Simulation summary

Calculations on the step edge parallel to [1-10] between (110) terraces of Cu (space group Fm-3m) (unreconstructed monatomic step, vicinal (7 7 -1) surface, terrace width 12.5 Å, Cu atom with coordination number 9 (cutoff 3.03 Å)) with PBEsol yield a displacement Δz from the ideal bulk site along the outward normal of the vicinal surface of -0.01 angstrom, an average bond length change relative to bulk of -0.7 % and a centre of gravity of the occupied d states referenced to the Fermi energy of -2.57 eV.
With PBEsol, we obtain for a surface step running in the [011] direction on the (100) facet with aluminum termination of NiAl (space group Pm-3m) (unreconstructed, one layer high, from the vicinal (5 -1 1) surface with terraces 10.1 Å wide, third lowest-energy edge termination in PBEsol at midway chemical potentials, whose least coordinated atom is Al with 4 neighbours, with 1 more Al atom per period than the crystal and its terraces would have, for the Al atom with 8 neighbours within 2.98 Å) a displacement Δz from the ideal bulk site along the outward normal of the vicinal surface of -0.10 angstrom and an average bond length change relative to bulk of -0.6 %.
With PBEsol, we obtain for the non-close-packed step running along [11-2] on the (111) surface of CoSi2 (CaF2-type, unreconstructed vicinal (153), 5.6 Å wide terraces terminated by a complete Si-Co-Si trilayer, monolayer-high step, lowest-energy edge (PBEsol, midpoint of the chemical potential range), 1 extra Si per period beyond the bulk and terrace composition, least coordinated atom Si (CN = 5), at the Si site with CN = 6 within 2.76 Å) a displacement Δz from the ideal bulk site along the outward normal of the vicinal surface of -0.11 angstrom and an average bond length change relative to bulk of -2.1 %.